First-principles data

Task: estimate the r2SCAN ΔSCF result for the O_As defect in AlAs (aluminum arsenide) (charge -1, atom: O with 3 Al at 1.84 to 1.98 Å, part of the defect) (remark: such values missed their lab check).
Answer: O 1s core-level shift with respect to O_As in the +1 charge state -1.30 eV, initial-state component of the O 1s XPS chemical shift, referenced to oxygen substituting for arsenic in the +1 charge state -1.33 eV and core-hole screening contribution to the O 1s binding-energy shift with respect to substitutional O_As with charge +1 0.03 eV

Q: What does HSE06 ΔSCF on r2SCAN geometries give for F on O's site next to a vacancy of In in bixbyite In2O3 in Ia-3 (charge -2, on the In site with 6 O at 2.18 Å, atom: O with 3 In at 2.04 to 2.13 Å, 2.4 Å from the defect) (remark: such values missed their lab check)?
A: The O 1s XPS chemical shift relative to the defect-free host is -1.58 eV.

Task: estimate the r2SCAN ΔSCF on r2SCAN+rVV10 geometries result for an O atom (in O2; bonded to O, and to Ru of the surface) of reacted O3 (split into O (on Ru) and O2 (on Ru)) on Ru(0001), with a quarter layer of O in hcp hollows (2×2) (coverage 0.99 per nm²) (remark: not checked against measurements; other products may be lower).
Answer: O 1s XPS chemical shift referenced to O bonded to O in gas-phase O3, with the work function of the surface without adsorbate added -6.16 eV, initial-state component of the O 1s binding-energy shift with respect to O bonded to one other O in the free O3 molecule (vacuum-referenced by adding the adsorbate-free surface's work function) -1.19 eV and final-state effect on the oxygen 1s core-level shift from oxygen bonded to another O atom in an isolated O3 molecule after vacuum-level alignment with the adsorbate-free surface's work function -4.97 eV

Q: What does HSE06 ΔSCF give for an O atom (bonded to 2 Si at 1.60 Å with an angle of 164°; 5.5 Å from the defect's centre; 3.6 Å into the amorphous SiO2 from the interface) at interstitial H (charge +1; 4.8 Å into the amorphous SiO2 from the interface) in a stack of SiO2 on Si0.5Ge0.5(001) pseudomorphic to Si (remark: atoms' shifts narrowly missed their lab check; one small model of the interface; the alloy is an ordered stand-in)?
A: The defect-induced shift in the O 1s binding energy of the same atom is 0.53 eV.

Task: estimate the r2SCAN ΔSCF result for an O atom (neighbours Ga at 1.84 Å (which has 4 O), Zn at 2.01 Å (3 O), Zn at 2.10 Å (4 O), In at 2.21 Å (6 O); 3.74 Å from the defect) at an O vacancy (charge +2; the missing O was bonded to 3 In and 1 Zn; nearest metals In at 2.1 Å, In at 2.2 Å, Zn at 2.4 Å, In at 2.8 Å and Zn at 3.5 Å) in a-InGaZnO (In:Ga:Zn = 1:1:2) (remark: not checked against measurements; a learned potential made the glass; includes a lasting rearrangement of the glass; without the cell's charged background, about 0.2 eV higher per unit of positive charge).
Answer: O 1s BE shift vs. mean O BE of the defect-free film -0.03 eV

Q: What does r2SCAN ΔSCF on r2SCAN+rVV10 geometries give for an O atom (in OH; bonded to H, and to Si of the surface; one of 2 alike) of reacted H2O2 (split into 2 × OH (on Si)) on Si(111), with one H on each top Si atom (coverage 0.87 per nm²) (remark: not checked against measurements; other products may be lower)?
A: The BE(O 1s) − BE(O 1s of O bonded to H and O in gaseous H2O2) is -4.24 eV, the initial-state part of the O 1s shift (relative to O bonded to H and O in gaseous H2O2) is -1.57 eV and the final-state (screening) part of the O 1s shift (relative to O bonded to H and O in gaseous H2O2) is -2.67 eV.

Task: estimate the PBEsol ΔSCF on r2SCAN geometries result for an O atom (bonded to 4 Hf at 2.18 to 2.65 Å; 2.1 Å from the defect's centre; 3.8 Å into the monoclinic HfO2(010) from the electrode's outer plane) at interstitial H (1.7 Å into the monoclinic HfO2(010) from the electrode's outer plane) in a stack of TiN(001)/m-HfO2(010)/TiN(001) stack (remark: atoms' shifts narrowly missed their lab check; one small model of the interface; the stack has a lower, rebuilt form; includes a wider rearrangement of the stack; atoms move off their sites).
Answer: defect-induced shift in the O 1s binding energy of the same atom -0.82 eV, O 1s initial-state shift referenced to the same atom without the defect -0.73 eV and core-hole screening contribution to the O 1s shift with respect to the same atom in the absence of the defect -0.09 eV

Q: What does LAK ΔSCF on r2SCAN geometries give for an O atom (neighbours Ga at 1.81 Å (which has 3 O), Ga at 1.89 Å (4 O), Ga at 1.97 Å (6 O); 2.83 Å from the defect) at an O vacancy (charge 0; the missing O was bonded to 3 Ga; nearest metals Ga at 1.3 Å, Ga at 1.8 Å, Ga at 1.9 Å, Ga at 3.2 Å and Ga at 3.4 Å) in amorphous Ga2O3 (remark: not checked against measurements; a learned potential made the glass; includes a lasting rearrangement of the glass)?
A: The O 1s BE shift vs. mean O BE of the defect-free film is -0.45 eV.